First-principles data

According to HSE06, the Pt-Co-Al compound Pt4Co4Al in I4/mmm has a calculated band-gap energy of 0.00 eV. According to PBEsol+D3(BJ), RbKGeF6 in P312 has an atomic volume of 18.3 Å³/atom.